Simulation summary

BaCdOS (P63mc); PET-OMAD-S+D3(BJ) (machine-learned potential); shear modulus (Hill average): 21.98 GPa; Young's modulus (Hill average): 58.68 GPa; elastic constant C11: 97.48 GPa; elastic constant C12: 55.62 GPa; elastic constant C13: 43.78 GPa; elastic constant C33: 67.29 GPa
FeRu3Pt8 (C2/m); SevenNet-l3i5 (machine-learned potential) (remark: not the ground state); shear modulus (Hill average): 59.27 GPa; Young's modulus (Hill average): 164.9 GPa; highest zone-centre vibration of the computed cell: 214.5 cm⁻¹; Poisson's ratio (Hill average): 0.391; longitudinal speed of sound in a polycrystal: 4.320 km/s; transverse speed of sound in a polycrystal: 1.825 km/s
BaCaSb (P4/nmm); DFT (PBEsol); shear modulus (Hill average): 7.35 GPa; Young's modulus (Hill average): 20.39 GPa; elastic constant C11: 46.25 GPa; elastic constant C12: 20.65 GPa; elastic constant C13: 21.03 GPa; elastic constant C33: 55.45 GPa
La2NiN2 (I4/mmm); HSE06 hybrid DFT; shear modulus (Hill average): 56.55 GPa; Young's modulus (Hill average): 145.9 GPa; elastic constant C11: 208.0 GPa; elastic constant C12: 67.36 GPa; elastic constant C13: 61.37 GPa; elastic constant C33: 249.0 GPa
MgYNO (P4/mmm); PET-OMAD-S (machine-learned potential); shear modulus (Hill average): 110.7 GPa; Young's modulus (Hill average): 267.8 GPa; elastic constant C11: 282.7 GPa; elastic constant C12: 66.85 GPa; elastic constant C13: 87.99 GPa; elastic constant C33: 342.9 GPa
Cd2HgS2Te (P3m1); DFT (PBEsol); shear modulus (Hill average): 14.92 GPa; Young's modulus (Hill average): 40.82 GPa; elastic constant C11: 76.27 GPa; elastic constant C12: 40.93 GPa; elastic constant C13: 36.39 GPa; elastic constant C33: 84.77 GPa
AuGaSiSe4 (I-4); PET-OMAD-S (machine-learned potential); shear modulus (Hill average): 19.58 GPa; Young's modulus (Hill average): 50.37 GPa; elastic constant C11: 55.12 GPa; elastic constant C12: 23.21 GPa; elastic constant C13: 34.82 GPa; elastic constant C33: 63.54 GPa
CuY3N (Pm-3m); PET-MAD-S 1.6 (machine-learned potential); shear modulus (Hill average): 51.35 GPa; Young's modulus (Hill average): 128.2 GPa; elastic constant C11: 161.2 GPa; elastic constant C12: 46.49 GPa; elastic constant C44: 47.69 GPa; Poisson's ratio (Hill average): 0.248
Pt3Cd2Cu (P-3m1); MACE-MPA-0 (machine-learned potential); shear modulus (Hill average): 44.93 GPa; Young's modulus (Hill average): 123.3 GPa; elastic constant C11: 224.0 GPa; elastic constant C12: 111.4 GPa; elastic constant C13: 132.3 GPa; elastic constant C33: 247.5 GPa
PtAgCu2 (I4/mmm); EAM (force field); shear modulus (Hill average): 44.87 GPa; Young's modulus (Hill average): 121.8 GPa; elastic constant C11: 193.6 GPa; elastic constant C12: 111.0 GPa; elastic constant C13: 131.0 GPa; elastic constant C33: 151.9 GPa
AgSbSe (Pmn21); PET-OMat-S (machine-learned potential); shear modulus (Hill average): 9.61 GPa; Young's modulus (Hill average): 27.19 GPa; Poisson's ratio (Hill average): 0.415; longitudinal speed of sound in a polycrystal: 3.149 km/s; transverse speed of sound in a polycrystal: 1.200 km/s; elastic Debye temperature: 137.5 K
Ca2Cu2In (Immm); PET-OMat-S (machine-learned potential); shear modulus (Hill average): 20.98 GPa; Young's modulus (Hill average): 54.73 GPa; Poisson's ratio (Hill average): 0.304; longitudinal speed of sound in a polycrystal: 3.981 km/s; transverse speed of sound in a polycrystal: 2.112 km/s; elastic Debye temperature: 248.1 K
MgHgTe2 (P3m1); LDA+SOC; shear modulus (Hill average): 12.98 GPa; Young's modulus (Hill average): 35.34 GPa; elastic constant C11: 62.12 GPa; elastic constant C12: 36.74 GPa; elastic constant C13: 29.03 GPa; elastic constant C33: 68.57 GPa
Zr6PtPd (Pm-3); MACE-MPA-0 (machine-learned potential); shear modulus (Hill average): 29.40 GPa; Young's modulus (Hill average): 82.07 GPa; elastic constant C11: 182.2 GPa; elastic constant C12: 106.2 GPa; elastic constant C44: 24.73 GPa; Poisson's ratio (Hill average): 0.396
Ti3WZn2 (P4/mmm); PET-MAD-S 1.6 (machine-learned potential); shear modulus (Hill average): 45.28 GPa; Young's modulus (Hill average): 121.5 GPa; elastic constant C11: 170.8 GPa; elastic constant C12: 124.5 GPa; elastic constant C13: 103.0 GPa; elastic constant C33: 154.3 GPa
Na3Sr3P2Sb (P-62m); PET-OMAD-S (machine-learned potential); shear modulus (Hill average): 26.11 GPa; Young's modulus (Hill average): 62.69 GPa; elastic constant C11: 63.69 GPa; elastic constant C12: 16.01 GPa; elastic constant C13: 20.15 GPa; elastic constant C33: 75.90 GPa
BaCa2Br6 (P-31m); DFT (PBEsol); shear modulus (Hill average): 7.09 GPa; Young's modulus (Hill average): 19.14 GPa; elastic constant C11: 33.28 GPa; elastic constant C12: 19.61 GPa; elastic constant C13: 17.19 GPa
Ta4AuIn3 (P4/mmm); SevenNet-l3i5 (machine-learned potential); shear modulus (Hill average): 24.62 GPa; Young's modulus (Hill average): 70.20 GPa; elastic constant C11: 183.8 GPa; elastic constant C12: 137.6 GPa; elastic constant C13: 140.5 GPa; elastic constant C33: 226.8 GPa
Rh2ZnGe (P4/mmm); PET-MAD-S 1.6 (machine-learned potential); shear modulus (Hill average): 67.30 GPa; Young's modulus (Hill average): 178.1 GPa; elastic constant C11: 240.9 GPa; elastic constant C12: 134.8 GPa; elastic constant C13: 130.6 GPa; elastic constant C33: 239.0 GPa
TaNbAgCl12 (P1); rVV10; shear modulus (Hill average): 9.52 GPa; Young's modulus (Hill average): 24.50 GPa; highest zone-centre vibration of the computed cell: 388.2 cm⁻¹; energy of mixing from Ta2AgCl12 and Nb2AgCl12 in the P-1 structure: -0.028 meV/atom; Poisson's ratio (Hill average): 0.286
CaPdGa2Sn (I4mm); PET-OMat-S (machine-learned potential); shear modulus (Hill average): 20.64 GPa; Young's modulus (Hill average): 55.51 GPa; elastic constant C11: 75.39 GPa; elastic constant C12: 38.46 GPa; elastic constant C13: 57.20 GPa; elastic constant C33: 104.8 GPa
CaRuPdIn (F-43m); PET-OMat-S (machine-learned potential); shear modulus (Hill average): 41.82 GPa; Young's modulus (Hill average): 109.6 GPa; elastic constant C11: 140.4 GPa; elastic constant C12: 74.54 GPa; elastic constant C44: 49.05 GPa; Poisson's ratio (Hill average): 0.311
LaAgO (P4/nmm); DFT-LDA; shear modulus (Hill average): 24.85 GPa; Young's modulus (Hill average): 67.02 GPa; elastic constant C11: 121.5 GPa; elastic constant C12: 53.24 GPa; elastic constant C13: 52.53 GPa; elastic constant C33: 106.4 GPa
YCu3Al2 (P6/mmm); PET-OMat-S (machine-learned potential); shear modulus (Hill average): 57.62 GPa; Young's modulus (Hill average): 144.1 GPa; elastic constant C11: 158.2 GPa; elastic constant C12: 63.27 GPa; elastic constant C13: 56.88 GPa; elastic constant C33: 200.4 GPa